Computed values

crystal	space group	case	theory	average DOS within approximately ±0.4 eV of the Fermi level [states/eV per atom]
tetragonal Sc2HfIn3	P4/mmm, no. 123	neutral Sc-site vacancy (V_Sc), simulation box of 24 atoms	r2SCAN+SOC	0.687
monoclinic Sc3Cu6Ga5	C2/m, no. 12	-	HISS	0.362
trigonal Sc9In3O2	P-3m1, no. 164	N substituting for O (N_O), sublattice concentration 1/4	SG4	0.883
tetragonal SrZn2AlSi	I4mm, no. 107	neutral Si-site vacancy (V_Si), simulation box of 25 atoms	r2SCAN+SOC	0.293
trigonal TiPtSe3Te	P3m1, no. 156	In substituting for Pt (In_Pt), sublattice concentration 1/4	HSE06+D3(BJ)	0.284
orthorhombic Sr2Cu	Pnma, no. 62	-	r2SCAN	0.795
orthorhombic Ba2Pd3AgIn4	C222, no. 21	-	AM05	0.592
trigonal BaYP2O8	P-3m1, no. 164	N substituting for O (N_O) (1-fold site), sublattice concentration 1/24	PBEsol	0.588
tetragonal Ca4Au5In	P4/mmm, no. 123	-	HSE06	0.470
tetragonal NiAg8	I4/mmm, no. 139	-	rMS-RPBEl	0.442
hexagonal LaNi2Al3	P6/mmm, no. 191	neutral Ni-site vacancy (V_Ni), simulation box of 54 atoms	OFR2	0.642
CoNbGe2	P4/nmm	neutral Nb vacancy, 32-atom cell	PBEsol	0.671